formula; system; functional; remark; result
reaction Ru(acac)3* → Ru(CH3C(O)CHC(CH2)O)(acac)2* + H* on Ru(0001) precovered with 5.0 O per nm²; 1.59 nm² cell, acac: acetylacetonate; harmonic transition-state theory on RPBE//rev-vdW-DF2; "may be too fast, as any rise to the separated fragments isn't counted; the reactant is unbound in this method, so this means little"; "log10 k_fwd (s⁻¹) at 200 °C 11.9; log10 k_fwd (s⁻¹) at 300 °C 12.0; log10 k_fwd (s⁻¹) at 400 °C 12.1"
the reaction CH2NH2* → CH2* + NH2* on Mo(110); -; harmonic transition-state theory on optB88-vdW//rev-vdW-DF2; the same calculation in rev-vdW-DF2 missed its lab check on barriers; "log10 k_fwd (s⁻¹) at 200 °C 5.7; log10 k_fwd (s⁻¹) at 300 °C 7.0; log10 k_fwd (s⁻¹) at 400 °C 8.0; 300 °C reverse rate constant per site at unit coverages, log10(k/s⁻¹) -2.8"
formation of cyclo[CH2CHCHCHCHCH]* and H* from 1,3-cyclohexadiene adsorbed on Rh(211); chd: 1,3-cyclohexadiene; harmonic transition-state theory on optB88-vdW//rev-vdW-DF2; the same calculation in rev-vdW-DF2 missed its lab check on barriers; "log10 k_fwd (s⁻¹) at 200 °C 8.5; log10 k_fwd (s⁻¹) at 300 °C 9.2; log10 k_fwd (s⁻¹) at 400 °C 9.7; 300 °C reverse rate constant per site at unit coverages, log10(k/s⁻¹) 6.3; common logarithm of the reaction probability per molecule striking the surface from the gas at 300 °C 0.0"
BN* + * → B* + N* on Si-terminated TaSi2(10-12), with * a surface site; -; harmonic transition-state theory on RPBE//rev-vdW-DF2; -; "log10 k_fwd (s⁻¹) at 200 °C 3.8; log10 k_fwd (s⁻¹) at 300 °C 5.4; log10 k_fwd (s⁻¹) at 400 °C 6.5"
chd ligand loss on Ir(111) (IrO(chd)* → IrO* + chd*); chd: 1,3-cyclohexadiene; harmonic transition-state theory on RPBE//rev-vdW-DF2; -; "log10 k_fwd (s⁻¹) at 200 °C -4.6; log10 k_fwd (s⁻¹) at 300 °C -1.7; log10 k_fwd (s⁻¹) at 400 °C 0.4; 300 °C reverse rate constant per site at unit coverages, log10(k/s⁻¹) -8.4"
reaction Ti(CH3CH(CH3)O)2(NH3)* → Ti(CH3CH(CH3)O)2* + NH3* on N/Ti-terminated TiN(100); -; harmonic transition-state theory on RPBE//rev-vdW-DF2; -; "log10 k_fwd (s⁻¹) at 200 °C 4.5; log10 k_fwd (s⁻¹) at 300 °C 5.9; log10 k_fwd (s⁻¹) at 400 °C 6.8; 300 °C reverse rate constant per site at unit coverages, log10(k/s⁻¹) 6.5"
reaction H2* + Cl* → HCl* + H* on Si-terminated hexagonal MoSi2(10-11); -; harmonic transition-state theory on RPBE//rev-vdW-DF2; the surface itself rearranges; "log10 of the forward reaction rate per site in s⁻¹ at unit coverages and 200 °C -4.0; log10 of the forward reaction rate per site in s⁻¹ at unit coverages and 300 °C -1.7; log10 of the forward reaction rate per site in s⁻¹ at unit coverages and 400 °C -0.1; 300 °C reverse rate constant per site at unit coverages, log10(k/s⁻¹) 4.7"
surface reaction Mo(NH)Cl4(ads) + H(ads) → Mo(NH)Cl3(ads) + HCl(ads) on Mo/N-terminated β-Mo2N(001); -; harmonic transition-state theory on rev-vdW-DF2; "this method missed its lab check on barriers; close to its periodic image, so may depend on the cell's size; only an estimate, as no saddle converged"; "log10 of the forward reaction rate per site in s⁻¹ at unit coverages and 200 °C -18.5; log10 of the forward reaction rate per site in s⁻¹ at unit coverages and 300 °C -12.6; log10 of the forward reaction rate per site in s⁻¹ at unit coverages and 400 °C -8.5"
the reaction SiI2OC(CH3)(CHC(CH3)(O))* → acac* + SiI2* on Si-terminated PtSi(011) (axes b < a < c); acac: acetylacetonate; harmonic transition-state theory on r2SCAN+rVV10//rev-vdW-DF2; "the same calculation in rev-vdW-DF2 missed its lab check on barriers; a much lower path may exist"; "log10 k_fwd (s⁻¹) at 200 °C -6.0; log10 k_fwd (s⁻¹) at 300 °C -2.4; log10 k_fwd (s⁻¹) at 400 °C 0.0; 300 °C reverse rate constant per site at unit coverages, log10(k/s⁻¹) 3.4"
Cl transfer to the surface (TiCl4* → TiCl3* + Cl*) on the Si-terminated C54-TiSi2(111) slab with a preadsorbed Si adlayer of 8.8 atoms nm⁻²; A = 1.36 nm²; harmonic transition-state theory on optB88-vdW//rev-vdW-DF2; "the same calculation in rev-vdW-DF2 missed its lab check on clean surfaces' barriers; may be too fast, as any rise to the separated fragments isn't counted"; "log10 k_fwd (s⁻¹) at 200 °C 8.3; log10 k_fwd (s⁻¹) at 300 °C 9.0; log10 k_fwd (s⁻¹) at 400 °C 9.4; common logarithm of the reaction probability per molecule striking the surface from the gas at 300 °C -1.5"
breakdown of CH3N(CH3)CH2CN(CH3)CH3 already adsorbed on Al/Ni-terminated NiAl(110) into CH3N(CH3)CCH2* and N(CH3)2*; -; harmonic transition-state theory on r2SCAN+rVV10//rev-vdW-DF2; the same calculation in rev-vdW-DF2 missed its lab check on barriers; "log10 k_fwd (s⁻¹) at 200 °C 7.2; log10 k_fwd (s⁻¹) at 300 °C 8.5; log10 k_fwd (s⁻¹) at 400 °C 9.4; 300 °C reverse rate constant per site at unit coverages, log10(k/s⁻¹) 5.5"
Ta(NH3)F* isomerization to Ta(NH2)(HF)* on ε-TaN(10-11) (N termination); -; harmonic transition-state theory on r2SCAN+rVV10//rev-vdW-DF2; the same calculation in rev-vdW-DF2 missed its lab check on barriers; "log10 k_fwd (s⁻¹) at 200 °C -8.1; log10 k_fwd (s⁻¹) at 300 °C -4.2; log10 k_fwd (s⁻¹) at 400 °C -1.5; log10 kb(300 °C) in s⁻¹, backward reaction 9.2"